## monoclinic Ca4MnFe3O10 (P21/c)
r²SCAN+U results
shear modulus of elasticity: 60 GPa
Young's modulus E: 156 GPa

## triclinic Li3Nb3TeO12 (P1)
r2SCAN results
shear modulus of elasticity: 83 GPa
Young's modulus E: 200 GPa

## cubic Mn12Fe17 (I-43m)
r2SCAN results
shear modulus of elasticity: 62 GPa
Young's modulus E: 157 GPa

## tetragonal AgCuHgGeTe4 (I-4)
r2SCAN results
shear modulus of elasticity: 18 GPa
Young's modulus E: 47 GPa

## monoclinic Cu2ZnGeSe2S2 (C2)
r2SCAN results
shear modulus of elasticity: 33 GPa
Young's modulus E: 87 GPa

## monoclinic Bi3Te2Se2 (C2/m)
r²SCAN+rVV10 results
shear modulus of elasticity: 10 GPa
Young's modulus E: 26 GPa

## orthorhombic PbNb8O14 (Pbam)
r2SCAN results
shear modulus of elasticity: 103 GPa
Young's modulus E: 263 GPa

## tetragonal Ho2ZnSb4 (P-4m2)
r²SCAN+rVV10 results
shear modulus of elasticity: 34 GPa
Young's modulus E: 88 GPa

## Hf3As2 (Pnma)
r2SCAN results
shear modulus of elasticity: 73 GPa
Young's modulus E: 187 GPa

## normandite (NaCaMnTiSi2O8F)
r²SCAN+U results
shear modulus of elasticity: 66 GPa
Young's modulus E: 166 GPa

## tetragonal Fe4Ni5Zn (P4/mmm)
r2SCAN results
shear modulus of elasticity: 82 GPa
Young's modulus E: 215 GPa

## hexagonal Ti4SiN3 (P63/mmc)
r2SCAN results
shear modulus of elasticity: 151 GPa
Young's modulus E: 371 GPa

## tetragonal Fe4CoSi (P4/mmm)
r2SCAN results
shear modulus of elasticity: 102 GPa
Young's modulus E: 261 GPa

## monoclinic Mo11Cr5 (Pm)
r2SCAN results
shear modulus of elasticity: 117 GPa
Young's modulus E: 296 GPa

## monoclinic Ag2CdSiSeS3 (Cm)
r²SCAN+rVV10 results
shear modulus of elasticity: 15 GPa
Young's modulus E: 42 GPa

## Ba3Bi2NbO9 (C2/m)
r²SCAN+rVV10 results
shear modulus of elasticity: 39 GPa
Young's modulus E: 106 GPa

## YScO2(O2) (Cm)
r2SCAN results
shear modulus of elasticity: 75 GPa
Young's modulus E: 196 GPa

## monoclinic Hf6CN5 (C2/m)
r2SCAN results
shear modulus of elasticity: 177 GPa
Young's modulus E: 436 GPa

## orthorhombic CaMg14FeO16 (Pmmm)
r²SCAN+U results
shear modulus of elasticity: 122 GPa
Young's modulus E: 291 GPa

## pyrochlore Ca2Ru2O7
r2SCAN results
shear modulus of elasticity: 95 GPa
Young's modulus E: 240 GPa

## K2Ga2Sb2O7 (P-3)
r2SCAN results
shear modulus of elasticity: 20 GPa
Young's modulus E: 53 GPa

## tetragonal YPd2Si2 (I4/mmm)
PBEsol results
shear modulus of elasticity: 59 GPa
Young's modulus E: 155 GPa

## cubic AgGaCr4S8 (F-43m)
r2SCAN results
shear modulus of elasticity: 37 GPa
Young's modulus E: 99 GPa

## orthorhombic YRhGa (Pnma)
r2SCAN results
shear modulus of elasticity: 29 GPa
Young's modulus E: 81 GPa

## tetragonal NiZnAl4 (I4/mcm)
r2SCAN results
shear modulus of elasticity: 47 GPa
Young's modulus E: 123 GPa

## orthorhombic In4Te3 (Pnnm)
r²SCAN+rVV10 results
shear modulus of elasticity: 18 GPa
Young's modulus E: 44 GPa

## monoclinic FeCr(PO4)2 (P21/m)
r²SCAN+U results
shear modulus of elasticity: 61 GPa
Young's modulus E: 145 GPa

## InGaBi2 (P-4m2)
PBEsol results
shear modulus of elasticity: 17 GPa
Young's modulus E: 44 GPa

## brownmillerite Sr2Fe2O5 (Ima2)
r²SCAN+U+rVV10 results
shear modulus of elasticity: 58 GPa
Young's modulus E: 152 GPa

## Ta5W3 (P4/mmm)
r2SCAN results
shear modulus of elasticity: 65 GPa
Young's modulus E: 179 GPa

## ilmenite FeTiO3
r2SCAN results
shear modulus of elasticity: 71 GPa
Young's modulus E: 190 GPa

## cubic BaSnO3 (Pm-3m)
r²SCAN+rVV10 results
shear modulus of elasticity: 106 GPa
Young's modulus E: 261 GPa
lab value: shear modulus = 99.9 GPa (ceramic, 298 K, 95% dense), Young's modulus = 244 GPa (ceramic, 298 K, 95% dense)